{"formula": "GdY16ScGa6O36", "sg": "Cm", "xc": "r²SCAN", "V/N [A^3/atom]": 13.2}
{"formula": "Pb2PdMoO6", "sg": "P21/m", "xc": "r2SCAN+rVV10", "V/N [A^3/atom]": 16.0}
{"formula": "BiHf23O48", "sg": "Cm", "xc": "r²SCAN", "V/N [A^3/atom]": 11.2}
{"formula": "Ti2Sb2O", "sg": "I4/mmm", "xc": "r²SCAN", "V/N [A^3/atom]": 21.2}